Calculated properties

Task: estimate the DFT-r2SCAN result for Sr<sub>3</sub>Fe<sub>2</sub>O<sub>5</sub> (No. 71) (at 6 GPa).
Answer: maximum first-shell Fe–neighbour separation r<sub>max</sub> 1.958 Å and volumetric strain -5.471 %

Task: estimate the DFT-HSE06 result for LiFeF<sub>4</sub> (No. 65) (+0.8% uniaxial strain along [100]).
Answer: maximum first-shell Fe–neighbour separation r<sub>max</sub> 1.983 Å and average transverse strain -0.170 %